DFT results

C (space group Fd-3m), Au on C's site, charge -1, spin 1, about C3v symmetry, nucleus: C with 3 C at 1.47 to 1.50 Å and 1 Au at 1.91 Å, 1.91 Å from the atom with the most spin, mean of 3 alike / PBEsol on HSE06 geometries / isotropic ¹³C hyperfine coupling a: 12.4 MHz / axial ¹³C hyperfine coupling b (A∥ = a + 2b): 17.3 MHz / net spin on the atom (in its Voronoi cell): 0.286 electrons
3C-SiC (space group F-43m), W on Si's site, 3C polytype, charge +1, spin 1/2, about D2d symmetry, nucleus: C with 3 Si at 1.89 to 1.91 Å and 1 W at 1.99 Å, 1.99 Å from the atom with the most spin, mean of 4 alike / r2SCAN on HSE06 geometries (remark: in a test radical the isotropic part was over 25% off the all-electron value) / isotropic ¹³C hyperfine coupling a: -11.2 MHz / axial ¹³C hyperfine coupling b (A∥ = a + 2b): 1.44 MHz